Simulation summary

Compound  Space group  Case  Theory  Remark  vF (Fermi-surface average) [×10⁵ m/s]
CaPtIn intermetallic  Pnma, No. 62  r²SCAN geometry, b < a < c setting  HSE  -  7.70
γ-MoC  -  r2SCAN-optimized geometry  r²SCAN  -  6.12
B2 TiOs  Pm-3m  r2SCAN structure  LAK  -  7.45
Ba₄Bi₃ intermetallic  I4̄3d, No. 220  r2SCAN-optimized geometry  HSE  without dispersion, so weakly bound layers or chains may lie too far apart  2.44
nickel cobalt sulfide NiCo₂S₄  Fd3̄m, No. 227  r2SCAN-optimized geometry  r²SCAN  -  3.34
C14 Laves phase BaMg₂  -  r2SCAN-optimized geometry  GGA-PBEsol  -  3.82
Zr₂Au intermetallic  I4/mmm, No. 139  r2SCAN-optimized geometry  LAK  the lattice has imaginary phonons at 295 K in one or more functionals  5.67
rock salt ZrC  -  r2SCAN-optimized geometry  r2SCAN + SOC  -  6.93
zirconium phosphide ZrP₂  Pnma, No. 62  r²SCAN geometry, b < a < c setting  HSE  -  5.96
Sc₂Ni intermetallic  Fd3̄m, No. 227  r2SCAN-optimized geometry  r²SCAN  -  1.22
CaGa₄ intermetallic  I4/mmm, No. 139  r2SCAN-optimized geometry  GGA-PBEsol  -  10.3
LiPt intermetallic  P6̄m2, No. 187  r2SCAN-optimized geometry  LAK  -  9.90
SrGaSn intermetallic  P6₃/mmc, No. 194  r2SCAN-optimized geometry  GGA-PBEsol  -  5.13
hafnium osmium phosphide HfOsP  P6̄2m, No. 189  r2SCAN-optimized geometry  HSE  -  3.88
tantalum sulfide Ta₃S₂  Aem2, No. 39  at the r2SCAN equilibrium geometry, lattice constants ordered c < a < b  LAK  its Fermi surface is small, so slight doping could change this greatly  1.87
nickel bismuth sulfide Ni₃Bi₂S₂  C2/m, No. 12  r²SCAN geometry, cell setting with c < b < a  r2SCAN + SOC  -  4.21
Ta5N6  P63/mcm  r2SCAN structure  LAK  -  3.43
Heusler ScPd₂Sn  Fm3̄m, No. 225  r2SCAN-optimized geometry  HSE  -  7.11
Ba5Al5Pb  P-6m2  r2SCAN structure  LAK  -  5.18
scandium rhodium silicide ScRhSi₂  Pnma, No. 62  r²SCAN geometry, b < a < c setting  LAK  -  5.24
CsCl-type ScRu  -  r2SCAN-optimized geometry  r2SCAN + SOC  -  7.52
A15 Nb₃Rh  -  r2SCAN-optimized geometry  LAK  -  4.90
tantalum telluride Ta₂Te₃  C2/m, No. 12  crystal structure from r²SCAN, cell edges b, c, a in order of increasing length  HSE  without dispersion, so weakly bound layers or chains may lie too far apart  3.52
strontium gold germanide SrAu₂Ge₂  I4/mmm, No. 139  r2SCAN-optimized geometry  GGA-PBEsol  -  9.23